## hydrogen interstitial (H_i) in the vicinity of the bixbyite In2O3(001)–amorphous Al2O3 interface, bixbyite In2O3, d = 2.1 Å from interface 1, coordinated by 1 O for q = +1 and by 1 In for q = -1
HISS results
remark: one site in one model; a metastable level in HSE06; not converged with the cell's size; the same calculation in HSE06 missed its lab check
transition level above valence band of bixbyite In2O3 (0/-1): 2.67 eV